Simulation summary

Crystal; Symmetry; Theory; Remark; net spin moment [μB/atom]
ScCrF5; P-1; r2SCAN+U; the magnetic order is undecided; 0.6
Ga2SiS5; Cmc2_1, orthorhombic; r2SCAN+rVV10; -; 0.0
XeBr2; P21/c; r2SCAN+rVV10; -; 0.0
W2B; I41/amd; r2SCAN; -; 0.0